## Ni(CH2CCH2) adsorbed on Ni-terminated δ-Ni2Si(100) (axes b < a < c)
rev-vdW-DF2 results
shortest bond from adsorbate Ni to surface Si: 2.29 Å
shortest bond from adsorbate Ni to surface Ni: 2.42 Å
shortest bond from adsorbate C to surface Ni: 2.00 Å
shortest bond from adsorbate H to surface Ni: 1.72 Å
longest Ni-C bond length within the adsorbate: 2.05 Å
longest C-H bond length within the adsorbate: 1.16 Å

## Ni(tmeda) adsorbed on Si-terminated NiSi2(111), tmeda: tetramethylethylenediamine
rev-vdW-DF2 results
shortest bond from adsorbate Ni to surface Si: 2.26 Å
shortest bond from adsorbate Ni to surface Ni: 2.62 Å
shortest bond from adsorbate N to surface Si: 2.33 Å
Ni-N bond length within the adsorbate: 2.13 Å
longest C-N bond length within the adsorbate: 1.50 Å
C-C bond length within the adsorbate: 1.53 Å

## Ni(acac)2 adsorbed on Ni/Si-terminated NiSi(111), acac: acetylacetonate
rev-vdW-DF2 results
remark: an adsorbed state has a lower form, perhaps behind a barrier
shortest bond from adsorbate Ni to surface Si: 2.80 Å
shortest bond from adsorbate C to surface Si: 2.00 Å
shortest bond from adsorbate O to surface Si: 1.77 Å
longest C-C bond length within the adsorbate: 1.52 Å
longest Ni-O bond length within the adsorbate: 1.95 Å
longest C-O bond length within the adsorbate: 1.47 Å